An O atom (bonded to C and Hf) of intact adsorbed Hf(OMe)4 on hydroxyl-covered monoclinic HfO₂(1̄11) with OH densities of 2.3 nm⁻² (terminal) and 2.3 nm⁻² (bridging) (at a coverage of 0.76/nm²) was studied in r²SCAN ΔSCF on r²SCAN+rVV10 geometries (remark: not checked against measurements; a bond of the surface opens), where its ΔBE(O 1s) vs. O bonded to C and Hf in Hf(OMe)4(g) equals -0.31 eV, its initial-state part of the O 1s shift (relative to O bonded to C and Hf in gaseous Hf(OMe)4) equals 0.71 eV and its final-state (screening) part of the O 1s shift (relative to O bonded to C and Hf in gaseous Hf(OMe)4) equals -1.02 eV.
Within PBEsol ΔSCF on HSE06 geometries, an O atom (bonded to 2 Si at 1.61 to 1.66 Å with an angle of 133°; 5.2 Å from the defect's centre; 1.6 Å into the amorphous SiO2 from the interface) at a regular Si-Si bond with added F (charge -1; 0.4 Å into the Si from the interface) in a stack of SiO2 on Si(001) (model 3) (remark: atoms' shifts narrowly missed their lab check; one small model of the interface; the passivant doesn't stay bonded at the defect; the named bond stays whole, and another breaks) is found to have a ΔBE(O 1s) vs. the interior mean of defect-free amorphous SiO₂ of -1.33 eV, an initial-state (IS) core-level shift ΔE_IS of O 1s, with the mean binding energy inside the defect-free amorphous SiO₂ taken as zero of -0.56 eV and a final-state shift ΔE_FS(O 1s) vs. the mean line inside a-SiO₂ without the defect of -0.77 eV.
An O atom (neighbours Ga at 1.85 Å (which has 4 O), Ga at 1.88 Å (4 O), In at 2.23 Å (5 O); 2.75 Å from the defect) at interstitial H (charge -1; as H on metal; nearest metals In at 1.7 Å, Ga at 2.7 Å, Zn at 3.0 Å, Zn at 3.3 Å and Ga at 3.5 Å) in low-density non-crystalline InGaZnO₄ (mass density 5.24 g/cm³) was studied in LAK ΔSCF on r²SCAN geometries (remark: not checked against measurements; a learned potential made the glass; usually not the lowest form at this charge; without the cell's charged background, about 0.2 eV higher per unit of positive charge), where its O 1s core-level binding energy shift relative to the O average in the defect-free film equals 0.50 eV.
An O atom (neighbours Zn at 1.94 Å (which has 4 O), Zn at 2.02 Å (4 O), In at 2.05 Å (5 O); 2.37 Å from the defect) at interstitial H (charge -1; as H on metal; nearest metals Zn at 1.6 Å, Zn at 1.9 Å, Zn at 2.1 Å, Zn at 2.3 Å and Zn at 3.0 Å) in amorphous phase of In-Ga-Zn-O with 2:1:3 cation stoichiometry was studied in LAK ΔSCF on r²SCAN geometries (remark: not checked against measurements; a learned potential made the glass; usually not the lowest form at this charge; without the cell's charged background, about 0.2 eV higher per unit of positive charge), where its O 1s core-level binding energy shift relative to the O average in the defect-free film equals -0.59 eV.
Within LAK ΔSCF on r²SCAN geometries, an O atom (neighbours Ga at 1.82 Å (which has 4 O), Zn at 2.05 Å (4 O), Zn at 2.12 Å (5 O), In at 2.18 Å (5 O); 2.57 Å from the defect) at an O vacancy (charge 0; the missing O was bonded to 2 In and 1 Ga; nearest metals In at 1.7 Å, In at 1.8 Å, Ga at 2.4 Å, In at 3.0 Å and Ga at 3.4 Å) in amorphous In-Ga-Zn oxide (In:Ga:Zn = 3:2:1) (remark: not checked against measurements; a learned potential made the glass) is found to have an O 1s core-level binding energy shift relative to the O average in the defect-free film of 0.24 eV.
An O atom (neighbours In at 2.07 Å (which has 5 O), In at 2.10 Å (5 O), In at 2.15 Å (7 O), In at 2.31 Å (5 O); 2.66 Å from the defect) at interstitial H (charge -1; as H on metal; nearest metals In at 1.9 Å, In at 2.0 Å, In at 2.8 Å, In at 2.8 Å and In at 3.1 Å) in In₂O₃ with an amorphous structure was studied in HSE06 ΔSCF on r²SCAN geometries (remark: not checked against measurements; a learned potential made the glass; usually not the lowest form at this charge; includes a lasting rearrangement of the glass; without the cell's charged background, about 0.2 eV higher per unit of positive charge), where its O 1s core-level binding energy shift relative to the O average in the defect-free film equals -0.17 eV.
Within r²SCAN ΔSCF on r²SCAN+rVV10 geometries, an O atom (bonded to S, and to Cu of the surface) of intact adsorbed MeSO3H on uncovered (111) face of copper (at a coverage of 1.14/nm²) (remark: not checked against measurements) is found to have a core-level O 1s binding-energy shift (relative to O bonded to S in gaseous MeSO3H, after adding the adsorbate-free surface's work function) of -1.35 eV, an initial-state part of the O 1s shift (relative to O bonded to S in gaseous MeSO3H, after adding the adsorbate-free surface's work function) of 1.12 eV and a final-state (screening) part of the O 1s shift (relative to O bonded to S in gaseous MeSO3H, after adding the adsorbate-free surface's work function) of -2.47 eV.
An O atom (neighbours In at 2.02 Å (which has 5 O), In at 2.19 Å (6 O), In at 2.20 Å (7 O); 2.93 Å from the defect) at an O vacancy (charge +2; the missing O was bonded to 1 In and 3 Zn; nearest metals Zn at 1.8 Å, Zn at 2.4 Å, Zn at 2.5 Å, Zn at 2.9 Å and In at 3.2 Å) in amorphous phase of In-Ga-Zn-O with 5:1:6 cation stoichiometry was studied in LAK ΔSCF on r²SCAN geometries (remark: not checked against measurements; a learned potential made the glass; without the cell's charged background, about 0.2 eV higher per unit of positive charge), where its O 1s core-level binding energy shift relative to the O average in the defect-free film equals -0.91 eV.
An O atom (neighbours Zn at 1.91 Å (which has 4 O), In at 2.07 Å (5 O), In at 2.18 Å (6 O); 2.35 Å from the defect) at an O vacancy holding one H (charge +1; as H on metal; the missing O was bonded to 2 In, 1 Ga and 1 Zn; nearest metals In at 2.0 Å, In at 2.2 Å, Zn at 2.5 Å, Ga at 2.8 Å and Zn at 3.6 Å) in amorphous In-Ga-Zn oxide (In:Ga:Zn = 5:1:3) was studied in LAK ΔSCF on r²SCAN geometries (remark: not checked against measurements; a learned potential made the glass; the structure isn't a minimum in HSE06; without the cell's charged background, about 0.2 eV higher per unit of positive charge), where its O 1s core-level binding energy shift relative to the O average in the defect-free film equals -0.43 eV.
An O atom (bonded to 1 Si at 1.67 Å, 1 Ga at 2.04 Å and 1 In at 2.19 Å; 0.8 Å into the amorphous InGaZnO4 from the interface) in a stack of bilayer of a-SiO₂ on top of a-InGaZnO₄ was studied in HSE06 ΔSCF (remark: atoms' shifts narrowly missed their lab check; one small model of the interface), where its core-level shift (CLS) of O 1s from its mean binding energy at interior sites of the amorphous InGaZnO₄ equals 0.61 eV.
An O atom (bonded to H and C, and to Zr of the surface; donating an H bond to O) of intact adsorbed MeOH on hydroxylated monoclinic ZrO₂(1̄11) surface (4.5 bridging OH/nm²) (at a coverage of 0.75/nm²) was studied in r²SCAN ΔSCF on r²SCAN+rVV10 geometries (remark: not checked against measurements; a bond of the surface opens), where its O 1s BE shift from O bonded to H and C in methanol vapor equals -1.75 eV, its initial-state part of the O 1s shift (relative to O bonded to H and C in gaseous MeOH) equals 0.66 eV and its final-state (screening) part of the O 1s shift (relative to O bonded to H and C in gaseous MeOH) equals -2.41 eV.
An O atom (bonded to 2 Zr at 1.97 to 2.00 Å with an angle of 144°; 6.2 Å from the defect's centre; 5.1 Å into the amorphous ZrO2 from the interface) at an O vacancy (charge 0; 1.7 Å into the amorphous ZrO2 from the interface) in a stack of amorphous ZrO2 on amorphous Al2O3 was studied in HSE06 ΔSCF (remark: atoms' shifts narrowly missed their lab check; one small model of the interface), where its ΔBE(O 1s) vs. the interior mean of defect-free amorphous ZrO₂ equals -0.36 eV.
An O atom (in CH3Cl2HfO; bonded to C and Hf; accepting an H bond from O) of the adsorbed product of the step O-HfCl3* + MeOH → O-HfCl2(OMe)* + HCl (earlier: HfCl4 binds at O-H and loses Cl as HCl) on α-cristobalite SiO₂(101) with 4.9 Q³ silanols/nm² (at a coverage of 0.61/nm²) was studied in r²SCAN ΔSCF on r²SCAN+rVV10 geometries (remark: not checked against measurements; the product may have lower forms), where its O 1s BE shift from O bonded to H and C in methanol vapor equals -1.67 eV, its initial-state part of the O 1s shift (relative to O bonded to H and C in gaseous MeOH) equals 0.69 eV and its final-state (screening) part of the O 1s shift (relative to O bonded to H and C in gaseous MeOH) equals -2.36 eV.
An O atom (bonded to 3 Hf at 2.15 to 2.31 Å; 0.0 Å from the defect's centre; 2.0 Å into the amorphous HfO2 from the interface) at an O dangling bond (backed by three Hf) (charge -1; 2.0 Å into the amorphous HfO2 from the interface) in a stack of amorphous HfO2 on monolayer WS2 was studied in r²SCAN ΔSCF on HSE06+D3(BJ) geometries (remark: atoms' shifts narrowly missed their lab check; one small model of the interface), where its ΔBE(O 1s) vs. the interior mean of defect-free amorphous HfO₂ equals -0.67 eV.
An O atom (bonded to 3 Hf at 2.01 to 2.25 Å; 2.8 Å from the defect's centre; 3.0 Å into the monoclinic HfO2(010) from the electrode's outer plane) at a Ti vacancy (in the electrode's outer plane) in a stack of (010)-oriented monoclinic HfO₂ between two (001)-oriented TiN electrodes was studied in LAK ΔSCF on r²SCAN geometries (remark: atoms' shifts narrowly missed their lab check; one small model of the interface; the stack has a lower, rebuilt form), where its O 1s core-level shift relative to the same atom in the defect-free structure equals -0.08 eV.
An O atom (bonded to 1 Ga at 1.90 Å, 2 Zn at 1.97 Å and 1 In at 2.20 Å; 5.8 Å into the amorphous InGa3Zn2O8 from the interface) in a stack of bilayer of a-Al₂O₃ on top of a-InGa₃Zn₂O₈ was studied in PBEsol ΔSCF on HSE06 geometries (remark: atoms' shifts narrowly missed their lab check; one small model of the interface), where its core-level shift (CLS) of O 1s from its mean binding energy at interior sites of the amorphous InGa₃Zn₂O₈ equals -0.10 eV, its initial-state component of the oxygen 1s chemical shift from the mean peak position inside the amorphous InGa₃Zn₂O₈ equals -0.01 eV and its final-state (relaxation) component of the O 1s chemical shift referenced to the mean peak position inside the amorphous InGa₃Zn₂O₈ equals -0.09 eV.
Within HSE06 ΔSCF on r²SCAN geometries, an O atom (neighbours In at 2.15 Å (which has 5 O), In at 2.23 Å (5 O), In at 2.27 Å (6 O), In at 2.27 Å (6 O)) in amorphous phase of In-Ga-Zn-O with 2:1:1 cation stoichiometry (sample 7, generated by quenching, no defect introduced) (remark: not checked against measurements; a learned potential made the glass) is found to have an O 1s core-level binding energy shift relative to the O average in the defect-free film of -0.23 eV.
An O atom (neighbours Ga at 1.86 Å (which has 4 O), Ga at 1.88 Å (4 O), Zn at 1.95 Å (4 O); 2.41 Å from the defect) at an O vacancy holding one H (charge +1; as H on metal; the missing O was bonded to 2 In, 1 Ga and 1 Zn; nearest metals In at 2.1 Å, In at 2.2 Å, Ga at 2.2 Å, Zn at 2.6 Å and Zn at 3.6 Å) in amorphous phase of In-Ga-Zn-O with 1:3:2 cation stoichiometry was studied in r²SCAN ΔSCF (remark: not checked against measurements; a learned potential made the glass; without the cell's charged background, about 0.2 eV higher per unit of positive charge), where its O 1s core-level binding energy shift relative to the O average in the defect-free film equals 0.42 eV.
An O atom (bonded to 2 Si at 1.62 to 1.68 Å with an angle of 124°; 0.2 Å into the Si from the interface) in a stack of Si(001) with an overlayer of Si₄O₅N₂ was studied in HSE06 ΔSCF (remark: atoms' shifts narrowly missed their lab check; one small model of the interface; includes this model's interface dipole), where its core-level shift (CLS) of O 1s from its mean binding energy at interior sites of the amorphous Si₄O₅N₂ equals -1.09 eV.
Within HSE06 ΔSCF on r²SCAN geometries, an O atom (neighbours Zn at 1.99 Å (which has 4 O), In at 2.06 Å (4 O), In at 2.18 Å (5 O), In at 2.44 Å (5 O); 2.7 Å from the defect) at an O vacancy (charge 0; the missing O was bonded to 2 In and 1 Zn; nearest metals Zn at 1.6 Å, In at 1.9 Å, In at 2.3 Å, Zn at 2.7 Å and Zn at 3.1 Å) in In-Zn-O in the amorphous phase (In:Zn at. ratio 1:3) (remark: not checked against measurements; a learned potential made the glass; it may ionize in a larger cell) is found to have an O 1s core-level binding energy shift relative to the O average in the defect-free film of -0.19 eV.
Within PBEsol ΔSCF on r²SCAN geometries, a complex of zinc-site tin and the zinc vacancy (Sn_Zn–V_Zn) in zinc oxide (charge 0, atom: O with 3 Zn at 1.88 to 1.89 Å, 2.1 Å from the defect) (remark: such values missed their lab check) is found to have an E_B(O 1s) − E_B(O 1s, perfect crystal) of -1.16 eV.
An O atom (bonded to O, and to Rh of the surface) of intact adsorbed O2 on uncovered (111) face of rhodium (at a coverage of 1.01/nm²) was studied in r²SCAN ΔSCF on r²SCAN+rVV10 geometries (remark: not checked against measurements), where its work-function-corrected O 1s binding energy shift vs. O with 2 bonded H neighbours in H₂O vapour (Φ of the adsorbate-free surface added) equals -4.34 eV, its oxygen 1s chemical shift (initial-state part, relative to oxygen bonded to 2 H in H₂O vapour, after adding the work function of the surface without adsorbates) equals 2.07 eV and its screening contribution to the O 1s binding energy shift with respect to O bound to 2 H in gaseous H₂O, with the work function of the adsorbate-free surface added equals -6.41 eV.
Within HSE06 ΔSCF on r²SCAN geometries, aluminum-site copper (Cu_Al) in α-alumina (space group R3̄c) (charge -2, atom: O with 3 Al at 1.78 to 1.86 Å, 2.5 Å from the defect) (remark: such values missed their lab check) is found to have an E_B(O 1s) − E_B(O 1s, perfect crystal) of -1.73 eV.
Within PBEsol ΔSCF on r²SCAN geometries, the oxygen vacancy (V_O) in sinoite (disilicon dinitride oxide) (charge +2, atom: O with 2 Si at 1.62 Å, 3.3 Å from the defect) (remark: such values missed their lab check) is found to have an E_B(O 1s) − E_B(O 1s, perfect crystal) of 1.29 eV.